Within DFT (PBEsol), Pt₄CoAl₅ in P4/mmm, No. 123 is found to have a calculated band gap of 0.00 eV.